HfTa2Ge2 (space group P4/mbm), (100) surface, 6.9 Å film by HSE06 -> work function 4.48 eV
Ca<sub>2</sub>PdAl<sub>3</sub> (space group No. 166), Ge substituting for Al (GeAl), 1-in-12 replacement by BEEF-vdW (remark: doubtful: it includes the strain energy of another functional's geometry) -> substitution energy -0.17 eV
In<sub>3</sub>Se<sub>2</sub>S (space group No. 156), neutral missing In atom (VIn) (site 1 of 6), cell size N<sub>atoms</sub> = 36 by HSE06+D3(BJ) -> computed widest gap near the Fermi level 0.360 eV, computed gap between filled and empty levels 0.000 eV, largest spin moment on one atom 0.192 μB
ScRu4Sn6 (space group I-42m), (001) surface, 4.9 Å film by HSE06 -> work function 4.57 eV
Ni6BSn2 (space group Fm-3m), (111) surface, 13.0 Å film by r²SCAN -> surface energy 1.35 J/m2
Sc<sub>4</sub>Co (space group No. 87) by HSE06 -> computed band gap 0.00 eV
MgCu5Ga2 (space group P4/mmm), neutral Cu-on-Ga antisite (8-fold site), 32-atom cell by HSE06 -> density of states within about 0.4 eV of the Fermi level 0.225 states/eV per atom
Au<sub>3</sub>Cu<sub>7</sub>Ga<sub>4</sub> (space group No. 2), neutral missing Ga atom (VGa) (next to 4 Au and 6 Cu), 28-atom simulation cell, with respect to the elemental phases by HSE06 (remark: doubtful: it includes the strain energy of another functional's geometry) -> formation energy 1.02 eV
yttrium monosilicide (space group No. 11) by PBEsol -> bulk modulus 96 GPa
Nb<sub>2</sub>RhAu<sub>2</sub> (space group No. 71) by SevenNet-l3i5 (machine-learned potential) -> volume 17.3 Å³/atom
Co<sub>2</sub>Pd<sub>2</sub>Ni(11-20) surface (space group No. 160), 7.8 Å slab by HSE12s (remark: doubtful: the run may have ended in a false, metastable or unconverged electronic or spin state) -> magnetic moment 1.12 μB/atom
Au<sub>2</sub>Ag<sub>8</sub>In(110) surface (space group No. 12), 7.9 Å slab by HSE06 -> work function 4.10 eV
Cd<sub>3</sub>Zn<sub>2</sub>SeTe<sub>4</sub>(100) surface (space group No. 119), 4.4 Å slab by r²SCAN -> computed smallest direct gap 1.968 eV
La<sub>3</sub>RuSn(010) surface (space group No. 11), 10.9 Å slab by PBEsol -> work function 2.22 eV
Mg<sub>3</sub>Ag<sub>4</sub>Al (space group No. 166), Zn substituting for Al (ZnAl), 1-in-4 replacement by PBEsol -> density of states within about 0.4 eV of the Fermi level 0.269 states/eV per atom
zirconium disilicide (space group No. 15), In substituting for Zr (InZr), 1-in-10 replacement by r²SCAN -> density of states within about 0.4 eV of the Fermi level 0.278 states/eV per atom
In<sub>3</sub>NSb<sub>2</sub> (space group No. 119), Sn substituting for In (SnIn) (next to 4 Sb), 1-in-15 replacement by r²SCAN -> density of states within about 0.4 eV of the Fermi level 0.188 states/eV per atom
cupric molybdate-III(100) surface, 13.9 Å slab by rVV10 (remark: not the ground state) -> ionization potential 5.04 eV
RbAg<sub>3</sub>Te<sub>2</sub>(110) surface (space group No. 12), 8.7 Å slab by TM -> ionization potential 3.81 eV
Ag2GaBO4 (space group I-4) by BLYP -> formation energy -1.33 eV/atom
Ga<sub>6</sub>Te<sub>4</sub>SeS, neutral missing Te atom (VTe) (site 4 of 4) in a sheet, cell size N<sub>atoms</sub> = 60 by HISS (remark: doubtful) -> electron affinity 4.22 eV
CaNb<sub>2</sub>Ir<sub>2</sub> (space group No. 139) by PBEsol -> volume 20.2 Å³/atom
sodium tetrathiotantalate(100) surface (space group No. 121), 9.2 Å slab by HSE06 -> ionization potential 6.19 eV
Zn4AlIn3N4O4 (space group P1) by r²SCAN -> density 5.992 g/cm³, mean distance to the nearest neighbour 1.971 Å, lattice constant a 5.400 Å, lattice constant b 5.792 Å, lattice constant c 6.672 Å, mean distance from Al to its 4 nearest neighbours 1.876 Å
CaRhGeSi<sub>2</sub> (space group No. 107) by SCAN+rVV10 (remark: doubtful: it includes the strain energy of another functional's geometry) -> formation energy -0.67 eV/atom
Ir<sub>2</sub>Rh<sub>3</sub>NiPt (space group No. 2) by LDA (remark: doubtful: it includes the strain energy of another functional's geometry) -> energy of mixing from Ir2Rh3Pt2 and Ir2Rh3Ni2 in the C2/m structure 1.164 meV/atom
Sb<sub>5</sub>Se<sub>5</sub>S<sub>2</sub> (space group No. 12) by HSEsol -> computed band gap 0.00 eV
Ti<sub>4</sub>VPd<sub>3</sub>(110) surface (space group No. 123), 6.1 Å slab by HSE12 -> computed band gap 0.00 eV
Y<sub>4</sub>RuIr (space group No. 15), neutral missing Ru atom (VRu), 24-atom simulation cell, with respect to the elemental phases by r²SCAN -> formation energy 1.80 eV
Ba<sub>3</sub>SrNb<sub>2</sub>O<sub>9</sub> (space group No. 164), Lu substituting for Ba (LuBa) (12-fold site), 1-in-9 replacement by PET-OMat-S (machine-learned potential) (remark: doubtful: the cell's symmetry or starting geometry may have kept it from a lower structure) -> substitution energy 0.39 eV
Rh4Ni (space group I4/m), neutral Rh vacancy, 30-atom cell by BEEF-vdW -> density of states within about 0.4 eV of the Fermi level 1.600 states/eV per atom
Co<sub>3</sub>Pt<sub>2</sub>Al, slab cut parallel to the (110) plane, ~8 Å thick ({110} of the parent tetragonal lattice), outermost Al replaced by Cu by BLYP -> work function 4.69 eV